Formula & Symmetry & System & Theory & Remark & γ$_{surf}$ [J m-2] \\
\hline
orthorhombic WCrB(100) surface & No. 71 & d$_{slab}$ = 6.1 Å & PET-OMat-S (machine-learned potential) & - & 3.78 \\
orthorhombic MnRhP(010) surface & No. 62 & d$_{slab}$ = 3.6 Å & HSE06 & doubtful: it includes the strain energy of another functional's geometry & 1.68 \\
tetragonal PtCu$_{3}$(100) surface & No. 139 & d$_{slab}$ = 9.3 Å & HSE06 & doubtful: it includes the strain energy of another functional's geometry & 1.63 \\
orthorhombic Nb$_{6}$Mo$_{5}$Ru(001) surface & No. 71 & d$_{slab}$ = 6.8 Å & HSE06 & doubtful: it includes the strain energy of another functional's geometry & 3.18 \\
trigonal ordered In$_{0.75}$Al$_{0.25}$As(11-20) surface & No. 156 & d$_{slab}$ = 4.2 Å & PBEsol & - & 0.46 \\
monoclinic Ba$_{2}$Bi$_{2}$O$_{2}$Te$_{3}$(010) surface & No. 12 & d$_{slab}$ = 4.3 Å & SevenNet-0 (machine-learned potential) & - & 0.24 \\
trigonal ordered In$_{0.5}$Al$_{0.5}$P$_{0.25}$As$_{0.75}$(11-20) surface & No. 156 & d$_{slab}$ = 8.2 Å & PBEsol & - & 0.54 \\
orthorhombic InCu$_{3}$O$_{2}$(110) surface & No. 64 & d$_{slab}$ = 6.9 Å & SevenNet-l3i5 (machine-learned potential) & - & 0.54 \\
hexagonal NaGeSb(10-10) surface & No. 186 & d$_{slab}$ = 7.0 Å & PET-OMat-S (machine-learned potential) & - & 0.54 \\
orthorhombic ordered Ta$_{0.5}$Nb$_{1.5}$C(100) surface & No. 31 & d$_{slab}$ = 7.7 Å & HSE06 & doubtful: it includes the strain energy of another functional's geometry & 3.51 \\
orthorhombic Mn$_{3}$Pt$_{2}$Ni$_{5}$(110) surface & No. 47 & d$_{slab}$ = 4.2 Å & HSE03 & doubtful: it includes the strain energy of another functional's geometry & 1.55 \\
rhombohedral Ba$_{2}$AuO$_{2}$Br(11-20) surface & No. 166 & d$_{slab}$ = 6.4 Å & r2SCAN+D4 & - & 0.59 \\
monoclinic Sr$_{5}$Ga$_{2}$(001) surface & No. 15 & d$_{slab}$ = 4.0 Å & LDA & doubtful: it includes the strain energy of another functional's geometry & 0.69 \\
monoclinic UCrO$_{4}$(001) surface & No. 14 & d$_{slab}$ = 8.0 Å & HSE06 & doubtful: it includes the strain energy of another functional's geometry & 1.03 \\
tetragonal CeTiGe(100) surface & No. 139 & d$_{slab}$ = 8.0 Å & PET-OMat-S (machine-learned potential) & - & 1.18 \\
tetragonal Cr$_{5}$Al(101) surface & No. 123 & d$_{slab}$ = 8.2 Å & r²SCAN & doubtful & 2.40 \\
orthorhombic W$_{4}$Mo$_{4}$Cr(010) surface & No. 69 & d$_{slab}$ = 9.3 Å & vdW-DF-C09 & doubtful: it includes the strain energy of another functional's geometry & 3.85 \\
tetragonal Ag$_{3}$Te$_{2}$(101) surface & No. 113 & d$_{slab}$ = 8.3 Å & r²SCAN & doubtful: this method may have relaxed the cell to another structure than the given one & 0.26 \\
Pt8Ag & P-31m & (10-10) surface, 8.3 Å film & LDA & doubtful: it includes the strain energy of another functional's geometry & 2.56 \\
tetragonal LuCu$_{2}$Si$_{2}$(100) surface & No. 139 & d$_{slab}$ = 7.7 Å & HSE06 & doubtful: it includes the strain energy of another functional's geometry & 1.80 \\
orthorhombic ordered In$_{0.8}$Ga$_{0.2}$P$_{0.8}$Sb$_{0.2}$(100) surface & No. 44 & d$_{slab}$ = 8.4 Å & r2SCAN+SOC & doubtful: it includes the strain energy of another functional's geometry & 0.61 \\
Sc2RuZn4 & P4/nmm & (100) surface, 16.7 Å film & TM & doubtful: it includes the strain energy of another functional's geometry & 1.91 \\
monoclinic ordered In$_{0.6}$Ga$_{0.4}$As(100) surface & No. 5 & d$_{slab}$ = 18.7 Å & LDA & doubtful: it includes the strain energy of another functional's geometry & 1.02 \\
rhombohedral Ir$_{3}$Cu$_{2}$(10-11) surface & No. 166 & d$_{slab}$ = 9.2 Å & HSE06 & doubtful: it includes the strain energy of another functional's geometry & 2.58 \\